| Crystal | Space group | System | Functional | Remark | Substitution energy [eV] |
|---|---|---|---|---|---|
| gallium nitride (GaN) | - | antimony replacing gallium (Sb$_{Ga}$), 1-in-18 doping, with +0.75% equibiaxial strain parallel to (0001) | DFT (r2SCAN) | doubtful: it includes the strain energy of another functional's geometry | 4.74 |
| CuAu-type In$_{0.5}$Ga$_{0.5}$P | - | sulfur replacing phosphorus (S$_{P}$), site fraction 1/16 | DFT (LDA) | doubtful: it includes the strain energy of another functional's geometry | 0.09 |
| titanium orthosilicate (TiSiO$_4$) | Cmmm | niobium replacing titanium (Nb$_{Ti}$), site fraction 1/4 | DFT (LDA) | - | 1.28 |
| ordered In$_{0.5}$Al$_{0.5}$P$_{0.75}$As$_{0.25}$ | Pm | selenium replacing arsenic (Se$_{As}$), site fraction 1/4 | DFT-PBEsol | doubtful | 0.00 |
| InAl$_3$C$_3$ | P-6m2 | lead replacing indium (Pb$_{In}$), site fraction 1/4 | DFT (r2SCAN) | doubtful: it includes the strain energy of another functional's geometry | 0.81 |
| rock salt lead telluride | Fm-3m | arsenic replacing tellurium (As$_{Te}$), site fraction 1/16 | DFT-PBE | doubtful | 1.27 |
| chalcopyrite AgInS2 | I-42d | Zn substituting for Ag, 1 in 8 | SevenNet-0 (machine-learned potential) | - | -0.94 |
| MgZn$_2$S$_3$ | R3m | gallium replacing zinc (Ga$_{Zn}$) (site 1 of 2), site fraction 1/8 | DFT-PBEsol | - | 1.48 |
| InGaSbAs | R3m | Cd substituting for In, 1 in 7 | DFT-PBEsol | doubtful | 0.31 |
| cobalt aluminide (CoAl) | R-3m | iron replacing cobalt (Fe$_{Co}$), site fraction 1/16 | DFT-PBEsol | - | 0.27 |
| zinc phosphide (Zn$_3$P$_2$) | Ia-3 | tin replacing phosphorus (Sn$_{P}$) (site 1 of 2), site fraction 1/16 | rSCAN | doubtful: it includes the strain energy of another functional's geometry | 1.99 |
| beta-silicon nitride | P6$_3$/m | boron replacing silicon (B$_{Si}$), site fraction 1/12 | DFT-PBEsol | - | 2.58 |